DFT results

Ba3(BO3)2 (R-3c) by DFT-r2SCAN => density ρ 4.98 g cm⁻³, energy above the lowest-energy combination of other phases 7 meV atom⁻¹, cohesive energy 6.25 eV atom⁻¹
Ag2CdSnSe2S2 (P21, No. 4) by r2SCAN+rVV10 => bulk modulus B0 54 GPa
Cs8(SH)4(SeH)3F (Pm, No. 6), (11-1) surface by r2SCAN+rVV10 => surface energy per unit area 0.24 J/m2
KAlSe2 (I4/mcm, No. 140) by DFT-r2SCAN => G 18 GPa, modulus of elasticity 45 GPa
CsInB2N2 (P-6m2, No. 187) by r2SCAN+rVV10 => atomic volume 22.0 A^3/atom
Zr5AgGa3 (P63/mcm), (0001) surface by DFT-r2SCAN => electron work function 3.43 eV
pyrochlore Er2V2O7 by DFT-HSE06 => atomic volume 11.1 A^3/atom
indium oxide (Pbcn, No. 60) by DFT-HSE06 => calculated direct gap Eg^dir 2.48 eV; vs lab value: In2O3 (Ia-3): band gap 2.7 eV
TiW3O5(PO4)4 (Pc), no spin by r2SCAN+U => density ρ 4.57 g cm⁻³
CaOsO3 (Pnma, No. 62), (010) surface by DFT-r2SCAN => surface energy per unit area 1.34 J/m2
LaTiNbO6 (Pna21) by r2SCANh => atomic volume 12.5 A^3/atom
Hg4Ti6Ta4O25 (P-1, No. 2) by r2SCAN+U => bulk modulus B0 90 GPa
Pd2Nb5Mo2N6 (R3m, No. 160) by r2SCAN+rVV10 => formation energy per atom -1.02 eV atom⁻¹
Dy4O5Se (P-3m1) by G0W0 with the Bethe-Salpeter equation (from r2SCAN) (remark: 4f levels left out) => lowest zero-momentum exciton energy EX (G0W0/BSE) 3.87 eV, calculated binding energy of the exciton associated with the optical gap 0.28 eV
Ba7Hf4O13 (I4/mmm) by DFT-r2SCAN => density ρ 6.96 g cm⁻³, energy above the lowest-energy combination of other phases 29 meV atom⁻¹, cohesive energy 6.45 eV atom⁻¹, electronic density of states at the Fermi level N(EF) 0.06 per eV per atom
TaSbO5 (C2, No. 5) by DFT-HSE06 => atomic volume 11.8 A^3/atom
Be2Ge2SbAs3 (C2, No. 5) by DFT-r2SCAN => magnetization M 0.00 Bohr magnetons per atom
Ti15Mo5N19 (P4/m) by DFT-r2SCAN => magnetization M 0.00 Bohr magnetons per atom
NaMg14GaS16 (I4/mmm, No. 139) by derived from HSE06, and from the study of doping limits (r2SCAN, against HSE06's band edges) => energy difference between the n-type and p-type doping limits 0.61 eV
As4S5 (P21/m) by DFT-HSE06 => calculated direct gap Eg^dir 2.79 eV
Tl3TaTe4 (I-43m, No. 217) by r2SCAN+rVV10 => magnetization M 0.00 Bohr magnetons per atom
Ti4N3 (C2/m) by DFT-r2SCAN => bulk modulus B0 233 GPa
YAgSn2 (P4/mmm) by DFT-r2SCAN => bulk modulus B0 70 GPa
Tc3Ge (P42/mnm, No. 136) by DFT-PBEsol => density ρ 11.02 g cm⁻³, energy above the lowest-energy combination of other phases -1 meV atom⁻¹, electronic density of states at the Fermi level N(EF) 0.44 per eV per atom
Ba2SrBeO4 (C2/c, No. 15) by r2SCAN+rVV10 => atomic volume 16.4 A^3/atom
Rh6CdIn5 (Cmmm), neutral In vacancy, In-rich by DFT-r2SCAN => ΔEf 2.26 eV
RaHf2N3 (P-3m1), no spin by DFT-r2SCAN => density ρ 11.73 g cm⁻³, cohesive energy 6.25 eV atom⁻¹, electronic density of states at the Fermi level N(EF) 0.213 per eV per atom
CoPdSn2Te2 (P21/c, No. 14) by DFT (LDA) => atomic volume 20.9 A^3/atom
In4AlAs5 (I-4m2), start: r²SCAN by GW (G0W0@r2SCAN) => calculated band gap Eg 0.72 eV
PmAl3 (P63/mmc, No. 194) by DFT-r2SCAN => density ρ 4.53 g cm⁻³, energy above the lowest-energy combination of other phases -36 meV atom⁻¹, electronic density of states at the Fermi level N(EF) 0.31 per eV per atom
lanthanum orthotellurate (P212121, No. 19) by DFT-r2SCAN => magnetization M 0.00 Bohr magnetons per atom
Y4Ga3Te (Cmcm, No. 63) by DFT-r2SCAN (remark: the magnetic order is undecided) => maximum on-site magnetic moment 0.12 μB, saturation magnetization 0.05 T, absolute spin polarisation at the Fermi level 16 %